* shorted capacitor of tetragonal (P4mm) BaTiO3 (001) on SrO-ended SrRuO3(001) and under SrO-ended SrMoO3(001), 17 cation planes thick, ending in TiO2, cubic perovskite SrRuO3 and cubic perovskite SrMoO3 strained to fit the film, abrupt single-domain model, polarized away from the top interface: PBEsol on r2SCAN+rVV10 geometries (remark: the same calculation in HSE06 missed its lab check; sensitive to the k-mesh; sensitive to spin; a band edge is near the Fermi level in r2SCAN+rVV10, so carriers may spill into the film) conduction-band offset from the electrode Fermi level (P away from the interface) 0.25 eV, electron injection barrier at the electrode to which the polarization points -0.01 eV, Schottky barrier for holes ΦBp (P away from the contact) 1.57 eV, p-type Schottky barrier with polarisation pointing towards the interface 1.83 eV
* shorted metal-ferroelectric-metal structure of Pca2_1 Hf0.5Zr0.5O2(001) with Mo(110) as top and bottom electrodes, 8 cation planes thick, ordered alloy, bcc Mo strained to fit the film, abrupt single-domain model, polarization counted from cubic fluorite, with W in place of all the outermost cations and 1 O added for each outermost cation at its top interface, polarized toward the top interface: PBEsol with a finer k-mesh on r2SCAN+rVV10 geometries (remark: the same calculation in HSE06 missed its lab check) electron injection barrier at the electrode to which the polarization points 1.31 eV
* shorted metal-ferroelectric-metal structure of Pca2_1 HfO2(001) with Mo(110) as top and bottom electrodes, 8 cation planes thick, bcc Mo strained to fit the film, abrupt single-domain model, polarization counted from cubic fluorite, with 1/2 O added and 1/2 H added for each outermost cation at its top interface, polarized toward the top interface: TASK on r2SCAN+rVV10 geometries (remark: the same calculation in HSE06 missed its lab check) conduction-band offset from the electrode Fermi level (P away from the interface) 2.32 eV, electron injection barrier at the electrode to which the polarization points 2.17 eV, Schottky barrier for holes ΦBp (P away from the contact) 3.51 eV, p-type Schottky barrier with polarisation pointing towards the interface 3.66 eV
* short-circuited thin-film capacitor of (001)-oriented P4mm PbTiO3 contacted by the NbO2 planes of two SrNbO3(001) electrodes, 17 cation planes thick, ending in PbO, cubic perovskite SrNbO3 strained to fit the film, started as one domain, polarity named as it started: PBEsol with a finer k-mesh on r2SCAN+rVV10 geometries (remark: the same calculation in HSE06 missed its lab check; the film split into two opposed domains, so its polarization and field are only means; the relaxation didn't fully converge; sensitive to the k-mesh; sensitive to spin; carriers spilled into the film in r2SCAN+rVV10, so barriers and fields reflect a pinned band edge, not the interface; rough, as the potential in the film isn't linear) conduction-band offset from the electrode Fermi level (P away from the interface) -0.64 eV, electron injection barrier at the electrode to which the polarization points -0.71 eV, Schottky barrier for holes ΦBp (P away from the contact) 2.17 eV, p-type Schottky barrier with polarisation pointing towards the interface 2.23 eV
* short-circuited Pt/o-Hf0.5Zr0.5O2/Pt heterostructure (polar Pca2_1 phase, all layers (111)-oriented), 6 cation planes thick, ordered alloy, fcc Pt strained to fit the film, abrupt single-domain model, polarization counted from cubic fluorite, with 1 O added for each outermost cation at its top interface, polarized toward the top interface: LDA on r2SCAN+rVV10 geometries (remark: the same calculation in HSE06 missed its lab check; an electrode reconstructed) conduction-band offset from the electrode Fermi level (P away from the interface) 2.24 eV, electron injection barrier at the electrode to which the polarization points 2.89 eV, Schottky barrier for holes ΦBp (P away from the contact) 1.76 eV, p-type Schottky barrier with polarisation pointing towards the interface 1.11 eV
* short-circuited metal-insulator-metal stack of hexagonal wurtzite GaN(0001) with NbO2-terminated SrNbO3(001) on both sides, 8 cation planes thick, cubic perovskite SrNbO3 strained to fit the film, single domain: RPBE on r2SCAN+rVV10 geometries (remark: the same calculation in HSE06 missed its lab check; an interface reacted; sensitive to the k-mesh; in GaN, electron barriers came out too high and hole barriers too low) conduction-band offset from the electrode Fermi level (P away from the interface) 0.60 eV, electron injection barrier at the electrode to which the polarization points 0.78 eV, Schottky barrier for holes ΦBp (P away from the contact) 1.42 eV, p-type Schottky barrier with polarisation pointing towards the interface 1.23 eV
* a shorted capacitor of wurtzite Al0.67Sc0.33N (0001) on Mo(110) and under Ti-ended TiN(111), 8 cation planes thick, ordered alloy with zigzag chains of the rarer cation, bcc Mo and rock-salt TiN strained to fit the film, abrupt single-domain model, polarized toward the top interface: RPBE on r2SCAN+rVV10 geometries (remark: the same calculation in HSE06 missed its lab check; the top electrode is strained by up to 5.6%) conduction-band offset from the electrode Fermi level (P away from the interface) 0.98 eV, electron injection barrier at the electrode to which the polarization points 1.61 eV, Schottky barrier for holes ΦBp (P away from the contact) 2.08 eV, p-type Schottky barrier with polarisation pointing towards the interface 1.44 eV
* zero-bias junction of w-ZnO(0001) with Ti-terminated TiC(111) on both sides, 8 cation planes thick, rock-salt TiC strained to fit the film, single domain: PBEsol on r2SCAN+rVV10 geometries (remark: the same calculation in HSE06 missed its lab check; the electrode is strained by up to 5.7%; an interface reacted; sensitive to the k-mesh; a band edge is near the Fermi level in r2SCAN+rVV10, so carriers may spill into the film) conduction-band offset from the electrode Fermi level (P away from the interface) -1.35 eV, electron injection barrier at the electrode to which the polarization points 0.03 eV, Schottky barrier for holes ΦBp (P away from the contact) 2.05 eV, p-type Schottky barrier with polarisation pointing towards the interface 0.67 eV
* a shorted capacitor of polar (Pca21) Hf0.5Zr0.5O2 (001) between B-ended TiB2(0001) electrodes, 8 cation planes thick, ordered alloy, AlB2-type TiB2 strained to fit the film, abrupt single-domain model, polarization counted from cubic fluorite: PBEsol on r2SCAN+rVV10 geometries (remark: the same calculation in HSE06 missed its lab check) electron injection barrier at the electrode to which the polarization points 2.70 eV, p-type Schottky barrier with polarisation pointing towards the interface 1.40 eV
* short-circuited Ta(110)/wurtzite Zn0.67Mg0.33O(0001)/Ta(110) capacitor, 8 cation planes thick, ordered alloy with zigzag chains of the rarer cation, bcc Ta strained to fit the film, single domain: PBEsol with a finer k-mesh on r2SCAN+rVV10 geometries (remark: the same calculation in HSE06 missed its lab check; an interface reacted; carriers spilled into the film in r2SCAN+rVV10, so barriers and fields reflect a pinned band edge, not the interface) conduction-band offset from the electrode Fermi level (P away from the interface) -0.51 eV, electron injection barrier at the electrode to which the polarization points -0.47 eV, Schottky barrier for holes ΦBp (P away from the contact) 2.14 eV, p-type Schottky barrier with polarisation pointing towards the interface 2.09 eV
* ferroelectric Pca2_1 Hf0.5Zr0.5O2(001) film sandwiched between Ti-terminated TiN(111) electrodes under short-circuit conditions, 8 cation planes thick, ordered alloy, rock-salt TiN strained to fit the film, abrupt single-domain model, polarization counted from cubic fluorite, with 1 O removed for each outermost cation at its top interface, polarized toward the top interface: PBEsol with a finer k-mesh on r2SCAN+rVV10 geometries (remark: the same calculation in HSE06 missed its lab check; a band edge is near the Fermi level in r2SCAN+rVV10, so carriers may spill into the film; electrons in the film probably pin an interface's barrier) electron injection barrier at the electrode to which the polarization points 0.16 eV
* shorted metal-ferroelectric-metal structure of Pca2_1 ZrO2(111) with Ru(0001) as top and bottom electrodes, 6 cation planes thick, hcp Ru strained to fit the film, abrupt single-domain model, polarization counted from cubic fluorite, with 1/2 O added for each outermost cation at its top interface, polarized away from the top interface: PBEsol on r2SCAN+rVV10 geometries (remark: the same calculation in HSE06 missed its lab check) conduction-band offset from the electrode Fermi level (P away from the interface) 1.80 eV, electron injection barrier at the electrode to which the polarization points 1.62 eV, Schottky barrier for holes ΦBp (P away from the contact) 2.01 eV, p-type Schottky barrier with polarisation pointing towards the interface 2.19 eV
* ferroelectric Pca2_1 ZrO2(001) film sandwiched between Ti-terminated TiN(111) electrodes under short-circuit conditions, 8 cation planes thick, rock-salt TiN strained to fit the film, abrupt single-domain model, polarization counted from cubic fluorite, with 1/2 H added for each outermost cation at its top interface, polarized away from the top interface: PBEsol on r2SCAN+rVV10 geometries (remark: the same calculation in HSE06 missed its lab check; a band edge is near the Fermi level in r2SCAN+rVV10, so carriers may spill into the film; electrons in the film probably pin an interface's barrier) conduction-band offset from the electrode Fermi level (P away from the interface) 0.61 eV, electron injection barrier at the electrode to which the polarization points 0.26 eV, Schottky barrier for holes ΦBp (P away from the contact) 3.26 eV, p-type Schottky barrier with polarisation pointing towards the interface 3.60 eV
* a shorted capacitor of polar (Pca21) Hf0.5Zr0.5O2 (001) between O-ended RuO2(100) electrodes, 8 cation planes thick, ordered alloy, rutile RuO2 strained to fit the film, abrupt single-domain model, polarization counted from cubic fluorite, with 1/2 O removed and 1/2 F added for each outermost cation at its top interface, polarized away from the top interface: LDA on r2SCAN+rVV10 geometries (remark: the same calculation in HSE06 missed its lab check; sensitive to spin) conduction-band offset from the electrode Fermi level (P away from the interface) 2.65 eV, electron injection barrier at the electrode to which the polarization points 1.61 eV, Schottky barrier for holes ΦBp (P away from the contact) 1.32 eV, p-type Schottky barrier with polarisation pointing towards the interface 2.36 eV
* short-circuited Ni/o-HfO2/Ni heterostructure (polar Pca2_1 phase, all layers (111)-oriented), 6 cation planes thick, fcc Ni strained to fit the film, abrupt single-domain model, polarization counted from cubic fluorite: PBEsol with a finer k-mesh on r2SCAN+rVV10 geometries (remark: the same calculation in HSE06 missed its lab check) conduction-band offset from the electrode Fermi level (P away from the interface) 1.77 eV, electron injection barrier at the electrode to which the polarization points 1.80 eV, Schottky barrier for holes ΦBp (P away from the contact) 2.58 eV, p-type Schottky barrier with polarisation pointing towards the interface 2.55 eV
* short-circuited Mo(110)/wurtzite Al0.67Sc0.33N(0001)/Mo(110) capacitor, 8 cation planes thick, ordered alloy with zigzag chains of the rarer cation, bcc Mo strained to fit the film, abrupt single-domain model, with Hf in place of all the outermost cations at its top interface, polarized away from the top interface: PBEsol with a finer k-mesh on r2SCAN+rVV10 geometries (remark: the same calculation in HSE06 missed its lab check) conduction-band offset from the electrode Fermi level (P away from the interface) 0.74 eV, electron injection barrier at the electrode to which the polarization points 1.17 eV, Schottky barrier for holes ΦBp (P away from the contact) 2.08 eV, p-type Schottky barrier with polarisation pointing towards the interface 1.66 eV
* zero-bias junction of w-AlN(0001) with Ti-terminated TiN(111) on both sides, 8 cation planes thick, rock-salt TiN strained to fit the film, abrupt single-domain model, with 1/3 N added for each outermost cation at its top interface, polarized away from the top interface: r2SCAN+rVV10 (remark: the same calculation in HSE06 missed its lab check) conduction-band offset from the electrode Fermi level (P away from the interface) 2.97 eV, electron injection barrier at the electrode to which the polarization points 2.50 eV, Schottky barrier for holes ΦBp (P away from the contact) 1.94 eV, p-type Schottky barrier with polarisation pointing towards the interface 2.41 eV
* shorted capacitor of wurtzite Al0.67Sc0.33N (0001) on Pt(111) and under Ti(0001), 8 cation planes thick, ordered alloy with zigzag chains of the rarer cation, fcc Pt and hcp Ti strained to fit the film, single domain, polarized away from the top interface: HSE06 band edges on the r2SCAN+rVV10 line-up (remark: this method missed its lab check; an electrode reconstructed; an interface reacted) conduction-band offset from the electrode Fermi level (P away from the interface) 1.43 eV, electron injection barrier at the electrode to which the polarization points 2.62 eV, Schottky barrier for holes ΦBp (P away from the contact) 2.98 eV, p-type Schottky barrier with polarisation pointing towards the interface 1.79 eV
* FE PbZr0.5Ti0.5O3 (tetragonal, P4mm, (001) orientation) between the Ni-terminated faces of two NiAl(001) electrodes shorted together, 16 cation planes thick, ending in (Zr,Ti)O2 below and PbO above, ordered alloy, CsCl-type NiAl strained to fit the film, abrupt single-domain model, polarized toward the top interface: HSE06 band edges on the r2SCAN+rVV10 line-up (remark: this method missed its lab check) conduction-band offset from the electrode Fermi level (P away from the interface) 1.66 eV, electron injection barrier at the electrode to which the polarization points 0.99 eV, Schottky barrier for holes ΦBp (P away from the contact) 1.88 eV, p-type Schottky barrier with polarisation pointing towards the interface 2.55 eV
* ferroelectric Pca2_1 Hf0.5Zr0.5O2(001) film sandwiched between O-terminated IrO2(100) electrodes under short-circuit conditions, 8 cation planes thick, ordered alloy, rutile IrO2 strained to fit the film, abrupt single-domain model, polarization counted from cubic fluorite, with 1 O removed for each outermost cation at its top interface, polarized away from the top interface: r2SCAN+rVV10 (remark: the same calculation in HSE06 missed its lab check; an electrode reconstructed) conduction-band offset from the electrode Fermi level (P away from the interface) 2.38 eV, electron injection barrier at the electrode to which the polarization points 1.50 eV, Schottky barrier for holes ΦBp (P away from the contact) 2.19 eV, p-type Schottky barrier with polarisation pointing towards the interface 3.08 eV
* a shorted capacitor of tetragonal (P4mm) PbZr0.5Ti0.5O3 (001) between Au(001) electrodes, 16 cation planes thick, ending in (Zr,Ti)O2 below and PbO above, ordered alloy, fcc Au strained to fit the film, abrupt single-domain model, polarized toward the top interface: LDA on r2SCAN+rVV10 geometries (remark: the same calculation in HSE06 missed its lab check; sensitive to the k-mesh) conduction-band offset from the electrode Fermi level (P away from the interface) 1.67 eV, electron injection barrier at the electrode to which the polarization points 0.68 eV, Schottky barrier for holes ΦBp (P away from the contact) 0.69 eV, p-type Schottky barrier with polarisation pointing towards the interface 1.67 eV
* a shorted capacitor of wurtzite AlN (0001) between Cr(001) electrodes, 8 cation planes thick, bcc Cr strained to fit the film, abrupt single-domain model: spin-polarized r2SCAN+rVV10 on geometries relaxed without spin (remark: the same calculation in HSE06 missed its lab check; sensitive to spin) conduction-band offset from the electrode Fermi level (P away from the interface) 2.58 eV, electron injection barrier at the electrode to which the polarization points 2.42 eV, Schottky barrier for holes ΦBp (P away from the contact) 2.35 eV, p-type Schottky barrier with polarisation pointing towards the interface 2.51 eV